According to r2SCAN, HgSb2Se2Cl2 (#12) (ε_biax = +0.8% in the (001) plane) (remark: doubtful) has a mean electronic dielectric constant ε∞ of 7.901 and a zero-frequency electronic refractive index (directional average) of 2.811.

According to LDA, Sc2InYN4 (#10) has a bulk modulus B0 of 204 GPa.